LiCaYMoO$_{6}$ (#7) / DFT (r2SCAN) / shear modulus of elasticity: 59 GPa / Young's modulus: 150 GPa
Rh$_{5}$IrSe$_{8}$ (#3) / DFT (r2SCAN) / shear modulus of elasticity: 61 GPa / Young's modulus: 160 GPa
Sc3Hf2B4N3 (P63/mmc) / DFT (r2SCAN) / shear modulus of elasticity: 202 GPa / Young's modulus: 468 GPa
MgAlSbTe (#156) / r²SCAN+rVV10 / shear modulus of elasticity: 20 GPa / Young's modulus: 53 GPa
Ta$_{2}$HS (#129) / r²SCAN+rVV10 / shear modulus of elasticity: 65 GPa / Young's modulus: 169 GPa
La$_{2}$ZnO$_{4}$ (#138) / r²SCAN+U / shear modulus of elasticity: 52 GPa / Young's modulus: 138 GPa
LiCuGaAlS$_{4}$ (#82) / r²SCAN+rVV10 / shear modulus of elasticity: 31 GPa / Young's modulus: 81 GPa
LaPtGe (#109) / DFT (PBEsol) / shear modulus of elasticity: 31 GPa / Young's modulus: 86 GPa
Rb$_{2}$Th$_{4}$SbO$_{4}$(AsO$_{4}$)$_{5}$ (#5) / DFT (r2SCAN) / shear modulus of elasticity: 38 GPa / Young's modulus: 98 GPa
Ta$_{9}$Zn$_{2}$ (#2) / DFT (r2SCAN) / shear modulus of elasticity: 53 GPa / Young's modulus: 145 GPa
BaScSbS (P4/nmm) / r²SCAN+rVV10 / shear modulus of elasticity: 30 GPa / Young's modulus: 76 GPa
K$_{3}$SiPo$_{3}$ (#15) / r²SCAN+rVV10 / shear modulus of elasticity: 9 GPa / Young's modulus: 23 GPa
LiMgHf$_{2}$B$_{6}$ (#11) / DFT (r2SCAN) / shear modulus of elasticity: 66 GPa / Young's modulus: 168 GPa
Zr$_{3}$PS$_{4}$ (#12) / DFT (r2SCAN) / shear modulus of elasticity: 37 GPa / Young's modulus: 90 GPa
SrMgPd (#62) / DFT (r2SCAN) / shear modulus of elasticity: 21 GPa / Young's modulus: 54 GPa
TiTaNbC$_{3}$ (#44) / DFT (LDA) / shear modulus of elasticity: 231 GPa / Young's modulus: 560 GPa